First-principles data

## am-InGaZnO4, In atom (bonded to 6 O; 2.65 Å from the defect) at an O vacancy holding two H (charge +2; as one H on metal and a hydroxyl; the missing O was bonded to 3 In and 1 Zn; nearest metals In at 1.8 Å, Zn at 2.0 Å, In at 2.4 Å, In at 2.6 Å and Ga at 3.5 Å)
DFT (r2SCAN) results
remark: such values missed their lab check, which had only other elements; a learned potential made the glass; includes a lasting rearrangement of the glass
C_Q (e²qQ/h) of ¹¹⁵In: -399 MHz
quadrupolar asymmetry: 0.45